Simulation summary

The etch step (*N)2(*NH)HfF + HF(g) → (*N)2HfF2···*NH2 (HF adding across the Hf-N back bond (to *NH); Hf in place of the reacting Si atom; the site also has a dative bond to *NH) on β-Si<sub>3</sub>N<sub>4</sub>(0001) surface with 6.0 NH<sub>2</sub> groups and 6.0 NH groups per nm² (1.50 nm² cell) was studied in r2SCAN+rVV10, where its zero-point vibrational energy (ZPVE) correction to the barrier height from the adsorbed state equals 0.02 eV, its ZPE(TS) − ZPE(separated reactants) equals 0.06 eV, its ZPE correction to E<sub>ads</sub> (before reaction) equals 0.04 eV and its ΔZPE_rxn (separated reactants → product) equals 0.16 eV.

Within RPBE//rev-vdW-DF2, the reaction Rh(EtCp)(chd)* → Rh(cyclo[C(CHCH3)CHCHCHCH])(chd)* + H* on Rh(100) (chd: 1,3-cyclohexadiene) (remark: this method puts whole depositions too far uphill; a bond is so stretched that an adsorbate may be little more than its pieces; an adsorbate's ring lies on the surface, and has nearly left its metal) is found to have a surface reaction energy ΔE, each adsorbate in its own cell of -1.83 eV.

An O atom (neighbours Ga at 1.82 Å (which has 3 O), Ga at 1.88 Å (4 O), Zn at 2.05 Å (4 O); 2.54 Å from the defect) at an O vacancy holding one H (charge +1; as H on metal; the missing O was bonded to 1 Ga and 3 Zn; nearest metals Ga at 1.8 Å, Zn at 2.1 Å, Zn at 2.6 Å, Zn at 2.8 Å and Ga at 3.2 Å) in amorphous gallium zinc oxide with an atomic Ga:Zn ratio of 1:5 was studied in LAK on r2SCAN geometries (remark: such values missed their lab check; a learned potential made the glass), where its ¹⁷O quadrupole coupling C_Q (eQV_zz/h) equals 4.78 MHz and its asymmetry parameter η of the electric field gradient tensor equals 0.68.

Within LAK on r2SCAN geometries, an H on metal at an O vacancy holding one H (charge +1) in amorphous In-Ga-Zn oxide (In:Ga:Zn = 3:1:1) (remark: such values missed their lab check, which had only other elements; a learned potential made the glass; some sites include a lasting rearrangement of the glass) is found to have an absolute ²H quadrupole coupling constant C_Q, averaged over 24 sites of 0.054 MHz, a ²H C_Q magnitude (min. of 24 sites) of 0.016 MHz, a ²H nuclear quadrupole coupling constant C_Q (absolute value, maximum over 24 sites) of 0.092 MHz, a 1σ variation over 24 sites in the unsigned ²H NMR quadrupolar coupling C_Q of 0.018 MHz, a mean ²H abs(C_Q), 7 sites bonded to 2 In of 0.052 MHz and a magnitude of the ²H quadrupole coupling constant C_Q (e²qQ/h), mean of 7 sites bonded to 1 In and 1 Ga of 0.061 MHz.

Within harmonic transition-state theory on RPBE//rev-vdW-DF2, I loss from adsorbed AlI<sub>3</sub> to give AlI<sub>2</sub>* and I* on the Al/Rh termination of RhAl(110) after preadsorption of 3.0 PF<sub>3</sub>/nm² (1.01 nm² cell) (remark: the layer rearranges into a higher form than its reference, and a lower one may exist; no saddle, as the path falls straight to the products; may be too fast, as any rise to the separated fragments isn't counted) is found to have a log10 of the reactive sticking coefficient at 300 °C, neglecting site blocking by the layer of -2.6.

Ge-Si bond oxidation by H<sub>2</sub>O<sub>2</sub> + HF in water (SiGe, cluster model Ge(SiH<sub>3</sub>)<sub>2</sub>(OH)-SiH<sub>3</sub>) (3 further explicit waters, etchant at 1 mol/L, its parts already together, multistep oxidation) was studied in LC-ωPBE-D3(BJ)/SMD//B3LYP-D4 (remark: this method missed its lab check), where its Gibbs energy change ΔG for forming the prereaction complex from the separated reactants at 25 °C equals 13.9 kJ mol⁻¹, its ΔG<sub>TS1</sub> relative to the sum of the isolated reactants (Si–F bond making, T = 25 °C) equals 63.1 kJ mol⁻¹, its relative Gibbs free energy of Int1 (bond unbroken, 25 °C, separated reactants = 0) equals 48.3 kJ mol⁻¹, its Gibbs free energy change ΔG on going from the separated reactants to the second TS (Ge–Si scission) at 25 °C equals 79.4 kJ mol⁻¹, its G<sub>IM2</sub> − ΣG(isolated reactants) at 25 °C (bond-cleaved intermediate with the vacated site unoccupied) equals 49.3 kJ mol⁻¹ and its Gibbs energy of the third transition state relative to the separated reactants (Ge-O forms, O-O breaks and 3 H transfers, 25 °C) equals 118.1 kJ/mol.

The Si<sub>C</sub>-N<sub>i</sub> complex in 4H-SiC in No. 186 (in its lowest form at each charge) was studied in r²SCAN (remark: not checked against measurements), where its algebraically smallest eigenvalue of P<sub>ij</sub>, the elastic dipole tensor, in the +1 charge state with E<sub>F</sub> at the valence-band edge (positive if the crystal expands) equals 6.7 eV, its middle of the three eigenvalues of the elastic dipole P, charge state q = +1, Fermi level pinned at the VBM, P > 0 for expansion equals 28.6 eV and its maximum eigenvalue of the elastic dipole tensor P<sub>ij</sub> for q = +1 and E<sub>F</sub> = E<sub>VBM</sub> (positive = expansive) equals 43.6 eV.

magnesium interstitial in amorphous Ti<sub>47</sub>N<sub>33</sub>O<sub>20</sub> (relaxed from the largest voids, mean over sites) was studied in RPBE on r2SCAN geometries (remark: the same calculation in r2SCAN missed its lab check; a learned potential made the glass; the glass settled further at some sites; other atoms move most in some hops; single hops understate the barrier to diffusion), where its E<sub>m</sub> of the easiest single hop equals 1.07 eV and its saddle-point solution energy of the lowest-barrier hop vs. bulk Mg equals 1.33 eV.

Within PBEsol on HSE06 geometries, Ni on Ti's site in rutile TiO2 in P42/mnm (charge +1, spin 1/2, about C1 symmetry) (remark: this charge is never the stable one; the ground state is unsure) is found to have an integrated spin density summed over all Ni sites of 0.05 electrons, an integrated spin density summed over all O sites of 1.04 electrons and an integrated spin density summed over all Ti sites of -0.09 electrons.

Within optB88-vdW on rev-vdW-DF2 geometries, an ordered monolayer of the phosphonic acid C12H27O3P (R-PO(OH)2 → RPO3H* + ½ H2, R = dodecyl) on bare Nb(110) (5.21 molecules per nm², 2 per cell) (remark: not checked against measurements; noisy by about 0.05 eV) is found to have a WF of the uncoated surface of 4.70 eV.

A Zn atom (bonded to 4 O; 2.88 Å from the defect) at an O vacancy (charge +2; the missing O was bonded to 2 In and 2 Zn; nearest metals In at 2.2 Å, Zn at 2.5 Å, Zn at 2.5 Å, Zn at 2.9 Å and Zn at 3.2 Å) in amorphous mixed oxide of indium, gallium and zinc in the atomic proportions 5:1:6 was studied in LAK on r2SCAN geometries (remark: such values missed their lab check; a learned potential made the glass; includes a lasting rearrangement of the glass), where its C_Q(⁶⁷Zn) equals -13.9 MHz.

Within r2SCAN+rVV10 on r2SCAN geometries, one impact of a neutral 50 eV Ar atom on pristine monoclinic HfO<sub>2</sub>(-111) (incident at 75° from the normal, on a line that passes 0.52 Å from O at the top and 1.84 Å from Hf 0.9 Å below the top, slab at 0 K, at the moment of the greatest force on the projectile) (remark: not checked against measurements; one trajectory, not a mean) is found to have a PE vs. resting slab + distant projectile of 13.99 eV.

An ordered monolayer of the amine C12H27N (R-NH2 → RNH2*, R = dodecyl) on clean alpha-Al<sub>2</sub>O<sub>3</sub> (1-102) (2.74 molecules per nm², 2 per cell) was studied in rev-vdW-DF2 (remark: this kind of calculation missed its lab check; such tilts were far too large), where its average tail tilt angle from the surface normal equals 61 deg.

Within harmonic transition-state theory on RPBE//rev-vdW-DF2, the reaction Cu(CF2C(O)CHC(CF3)O)(hfac)* → Cu(hfac)* + CF2C(O)CHC(CF3)O* on Al/Cu-terminated η2-CuAl(001) (axes b < c < a) (hfac: hexafluoroacetylacetonate) (remark: the barrier may be too low, as DFT didn't follow the whole path) is found to have a 200 °C forward rate constant, log10(k/s⁻¹) of 11.5, a 300 °C forward rate constant, log10(k/s⁻¹) of 11.7, a 400 °C forward rate constant, log10(k/s⁻¹) of 11.9 and a lg(k<sub>rev</sub>/s⁻¹) at 300 °C, site-normalised, unit coverages of 4.0.

Within HSE06, N<sub>O</sub> in c-In<sub>2</sub>O<sub>3</sub> (charge +2, spin 1/2, about C1 symmetry, nucleus: N with 1 O at 1.39 Å and 3 In at 2.29 to 2.32 Å, part of the defect and with the most spin) is found to have an isotropic ¹⁴N hfcc of 26.5 MHz, a ¹⁴N anisotropic hyperfine constant b (A∥ = a + 2b) of 33.5 MHz, a ¹⁴N NQCC of -6.56 MHz, a η<sub>Q</sub> of 0.52, a net unpaired spin inside the atomic Voronoi polyhedron of 0.645 electrons and a site-projected net spin of s character (PAW sphere) of 0.017 electrons.

A neutral Se atom on Ge's site in H/Ge(001)-(2×1) (1.28 nm² cell) was studied in RPBE//r2SCAN+rVV10 (remark: r2SCAN+rVV10 missed its lab check; includes a rearrangement of the surface), where its segregation energy from the ninth to the top atomic layer, negative if favourable equals -0.80 eV and its segregation energy from layer 9 to layer 3 (beneath a dimer row), negative if favorable equals -0.64 eV.